Calculated properties

At the r²SCAN level, B<sub>2</sub>NAs in Pm ([001]–[010] shear strain: +3%) shows a DOS within ~0.4 eV of E<sub>F</sub> of 0.111 states/eV per atom, an E(ε) − E(0) of 4.383 meV per atom and a shearing stress (τ) of 4.600 GPa. According to PBEsol, Ga<sub>2</sub>BiN<sub>3</sub> in Cm (at the lattice parameters of InGa<sub>2</sub>N<sub>3</sub>) has a mean nearest-neighbor separation of 1.949 angstrom and a mean bond length between the Bi site and its 4 nearest neighbours of 2.263 angstrom. According to PBE, Al<sub>2</sub>NiRu in P4/mmm (biaxially strained by -1.5% in the (001) plane) has a length of lattice vector a of 2.957 angstrom, a c lattice constant of 5.795 angstrom, a D<sub>calc</sub> of 7.005 g/cm³, a mean nearest-neighbor separation of 2.542 angstrom, a shortest Al–neighbor distance in the first coordination shell of 2.539 angstrom and a distance from Al to its farthest first-shell neighbor of 2.957 angstrom. At the PBE level, GeS in R3m shows a modulus of rigidity (Hill average) of 27.71 GPa, an E<sub>VRH</sub> of 67.28 GPa, a C<sub>11</sub> of 105.5 GPa, a C<sub>12</sub> of 28.57 GPa and a C<sub>13</sub> of 24.18 GPa. According to SevenNet-l3i5 (machine-learned potential), HgZnSeTe in R3m (-1% biaxial strain in the (10-10) plane) has an atomic volume of 30 Å3/atom. According to RPBE, TiZrBa<sub>2</sub>O<sub>6</sub> in P4/mmm (remark: doubtful) has a directionally averaged hole effective mass (harmonic mean) of 1.305 m_e. According to LAK, AuPb4 in Ccce has a DOS within ~0.2 eV of E<sub>F</sub> of 0.475 states/eV per atom. At the PBEsol level, Pd<sub>4</sub>LaGd in F-43m (biaxially strained by +2% in the (001) plane) shows an atomic volume of 19 Å3/atom. According to PBE+D3(BJ), TeCrO6 in Pm (remark: doubtful) has a directionally averaged hole effective mass (harmonic mean) of 6.491 m_e. At the PBEsol level, HfCdO<sub>2</sub>Se in P4/mmm shows an atomic volume of 18 Å3/atom. According to PBE, an atomically thin sheet of Nb<sub>2</sub>Ta<sub>2</sub>Se<sub>3</sub>STe<sub>4</sub> has a vacuum work function of 5.1 eV. At the SevenNet-l3i5 (machine-learned potential) level, Sc<sub>2</sub>YN<sub>3</sub> in Immm shows a formation energy per atom of -1.8 eV per atom. According to PBEsol, ZrGe3O8 in Cmmm has an atomic volume of 10 Å3/atom. At the PBEsol level, TiZr<sub>6</sub>GeO<sub>16</sub> in C2 shows a calculated band gap of 3.5 eV. According to r²SCAN, Li2BiSbO6 in R3 has a directionally averaged hole effective mass (harmonic mean) of 2.107 m_e. At the PBE+D3(BJ) level, In4TeSeS2 in R3m, rhombohedral ([1-100], [0001] shear strain component = +1.12%) shows an E(ε) − E(0) of 0.122 meV per atom and a shearing stress (τ) of 0.122 GPa.